First-principles data

When monoclinic Ba3BiAs in P21/c is calculated with r2SCAN+rVV10, the elastic tensor component C46 is 2.3 GPa. We ran r2SCAN+rVV10 on triclinic C12H16Br4CuN2 in P-1 and found that its ⟨q_Bader⟩(N) is -1.36 e, its ⟨q_Bader⟩(H) is 0.15 e, its ⟨q_Bader⟩(Cu) is 0.78 e, its ⟨q_Bader⟩(C) is 0.16 e and its ⟨q_Bader⟩(Br) is -0.59 e. We ran r²SCAN on monoclinic K3Ca2PuO6 in C2/m and found that its minimum Pu–O interatomic distance is 2.17 angstrom, its minimum Ca–O interatomic distance is 2.39 angstrom and its minimum K–O interatomic distance is 2.71 angstrom. We ran r2SCAN+rVV10 on monoclinic HgC2NH8Br3 in P21/m and found that its Vzz(N) is 1.12 ×10²¹ V/m², its nitrogen electric field gradient (EFG) asymmetry parameter is 0.19, its magnitude of CQ(N) is 0.552 MHz and its frequency of the uppermost N NQR line is 0.440 MHz. When rhombohedral ordered AgIn0.5Ga1.5 in R-3m is calculated with r²SCAN, the magnitude of CQ(Ga) is 19.1 MHz and the frequency of the uppermost Ga NQR line is 9.64 MHz. We ran HSE06 on monoclinic Ba3ErSb3 in C2/c (remark: 4f levels left out) and found that its calculated minimum vertical gap between the valence and conduction bands is 0.91 eV, its calculated E_gap with SO coupling is 0.61 eV and its calculated lowest direct bandgap including spin-orbit interaction is 0.86 eV. When monoclinic PbS3 in P21/m is calculated with r2SCAN+rVV10 shifted to the HSE06 gap, the refractive index n (λ → ∞) is 3.52, the high-frequency dielectric constant ε∞ is 12.4, the index of refraction at 589 nm is 3.41, the birefringence in the long-wavelength limit is 0.781, the birefringence at a wavelength of 589 nm is 0.221 and the absorption threshold for vertical transitions at α = 1 μm⁻¹ is 0.69 eV. We ran r²SCAN on Tm2S3 in R-3c (remark: 4f levels left out) and found that its dE_g/dP is -17.9 meV/GPa, its calculated hydrostatic deformation potential of the gap (dE_g/dlnV) is 1.47 eV, its calculated derivative of the smallest direct gap with respect to ln V is 0.49 eV and its modulus of hydrostatic compression is 82.2 GPa. When the 119Sn Mössbauer spectrum of tetragonal Y5Sn3 in I4/mcm is calculated with r²SCAN, the mean IS (vs. CaSnO3 or SnO2) is 1.75 mm/s. When Ti6WAl5 in Cmmm is calculated with r²SCAN, the L* is 79, the CIELAB a* is 0.00, the CIELAB b* (+ yellow, − blue) is 2 and the CIELAB chroma is 2. We ran r2SCAN+rVV10 on monoclinic CsYSnTe3 in P21/m and found that its n-type DOS effective mass is 1.1 m_0, its conduction band effective density of states Nc at 300 K is 3e+19 per cm³, its energy difference between the first and second conduction bands is 0.40 eV, its effective mass of holes is 1.2 m_0, its valence band DOS mass is 3.0 m_0 and its effective valence band density of states (300 K) is 1.3e+20 per cm³. When monoclinic W4Mo3 in C2/m is calculated with r²SCAN, the interband part of Im ε(ω) at a photon energy of 3 eV is 24 and the interband part of Im ε(ω) at a photon energy of 5 eV is 26. We ran r²SCAN on VAg2Au8 in P-1 and found that its density of states at the Fermi level is 0.33 per eV per atom. We ran r²SCAN on orthorhombic CsRbMgPb in Ama2 and found that its E_hull is 4 meV per atom, its E_coh is 1.72 eV per atom, its ρ is 3.99 g/cm³ and its formation energy with SOC is -0.252 eV per atom. We ran r²SCAN on tetragonal SrLa2Mg3 in P4/mmm and found that its spectral extent of optical hyperbolicity is 0.00 eV and its mean imaginary part of the interband dielectric function from 800 to 2500 nm is 37. When Ba2H2Po in I4/mmm is calculated with HSE06, the calculated band gap Eg is 2.1 eV. We ran r²SCAN on orthorhombic NaCaNbO4 in Cmcm and found that its b-axis electron effective mass is 0.60 m_0, its a-axis electron effective mass is 0.65 m_0 and its electron m* (∥ c) is 0.70 m_0. When orthorhombic Ca3Mg9Pd2 in Immm is calculated with r²SCAN, the formation energy from the elements is -0.2 eV per atom. When triclinic C15H21N2P in P-1 is calculated with r²SCAN, the r2SCAN band gap before spin-orbit correction is 3.61 eV. We ran HSE06 on monoclinic Li2PbI4 in C2/m and found that its calculated band gap Eg is 3.1 eV. We ran HSE06 on monoclinic C4H5CdN2O4P in P21/c and found that its calculated band gap Eg is 4.0 eV. When tetragonal Ca2IrPdN in P4/mmm is calculated with r²SCAN, the total DOS at the Fermi energy calculated with SOC is 0.33 per eV per atom. When MgAg2Au3 in Cmmm is calculated with r²SCAN, the mean Mg Bader volume is 5.6 Å³, the mean Ag Bader volume is 16.5 Å³ and the mean Au Bader volume is 21.8 Å³. We ran r2SCAN shifted to the HSE06 gap on monoclinic Dy4Si3S12 in P21/c and found that its refractive index n (λ → ∞) is 2.33, its high-frequency dielectric constant ε∞ is 5.41, its index of refraction at 589 nm is 2.43, its birefringence in the long-wavelength limit is 0.026, its birefringence at a wavelength of 589 nm is 0.033 and its Abbe number (νd) is 18. We ran r²SCAN on rhombohedral LaPd4In2Sn in R-3m and found that its Vzz(La) is -2.66 ×10²¹ V/m², its lanthanum electric field gradient (EFG) asymmetry parameter is 0.00, its magnitude of CQ(La) is 13.3 MHz, its frequency of the uppermost La NQR line is 2.84 MHz, its Vzz(In) is 10.1 ×10²¹ V/m² and its indium electric field gradient (EFG) asymmetry parameter is 0.00. We ran r2SCAN+rVV10 on monoclinic C9H4FeN2O4 in P21/c and found that its formation energy from the elements is -0.4 eV per atom. We ran r²SCAN on SrAu2GaSn in P4/nmm and found that its Vzz(Sr) is 1.32 ×10²¹ V/m², its strontium electric field gradient (EFG) asymmetry parameter is 0.00, its magnitude of CQ(Sr) is 9.75 MHz, its frequency of the uppermost Sr NQR line is 1.62 MHz, its Vzz(Ga) is -2.51 ×10²¹ V/m² and its gallium electric field gradient (EFG) asymmetry parameter is 0.00. When tetragonal Pr2BiO2 in I4/mmm is calculated with r²SCAN, the mean Pr Bader volume is 19.8 Å³, the mean Bi Bader volume is 47.7 Å³ and the mean O Bader volume is 14.0 Å³. We ran r²SCAN on hexagonal Ca2ZnSn3 in P63/mmc and found that its formation energy from the elements is -0.5 eV per atom. We ran r²SCAN on cubic YRhPdZn in F-43m and found that its unscreened Drude plasma energy is 4.45 eV, its lowest-energy plasmon is 13.17 eV, its plasmonic figure of merit −ε′/ε″ at 633 nm is 0.37, its total solar absorptance of an opaque surface is 38 %, its daylight transmission at 10 nm thickness is 31 % and its mean imaginary part of the interband dielectric function from 800 to 2500 nm is 33. We ran r²SCAN on monoclinic Na3Ca2TcO6 in C2/m and found that its effective mass of electrons is 19.00 m_0. When monoclinic Ba3InAl2O8 in C2/m is calculated with r²SCAN, the magnetic moment per atom is 0.1 μB per atom.